Simulation summary

Sc2Ir3Ga in P-3m1, In substituting for Ga, 1 in 6 | DFT-r2SCAN | energy of substitution 0.6 eV
PrNi4Cd in F-43m, In substituting for Cd, 1 in 4 | BEEF-vdW (remark: doubtful: it includes the strain energy of another functional's geometry) | energy of substitution -1.8 eV
Sn₈GeSi₇ in P-4, As replacing Sn (AsSn) (site 2 of 4), 1 in 16 | DFT-r2SCAN (remark: doubtful) | energy of substitution 0.2 eV
3R-silver indium oxide, Au replacing In (AuIn), 1 in 7 | DFT-PBEsol | energy of substitution 5.0 eV
Ca₂NbNi₃As₄ in C222, La replacing Ca (LaCa), 1 in 6 | r2SCAN+SOC (remark: doubtful: it includes the strain energy of another functional's geometry) | energy of substitution -0.7 eV
SrIrZn2 in R3m, Ba substituting for Sr, 1 in 8 | DFT-PBEsol | energy of substitution 0.0 eV
Sn₃PO₄F₃ in R3, Si replacing P (SiP), 1 in 4 | r2SCAN+rVV10+SOC | energy of substitution 0.6 eV
2H-niobium disulfide, As replacing S (AsS), 1 in 16 | r2SCAN+D3(BJ) | energy of substitution 1.9 eV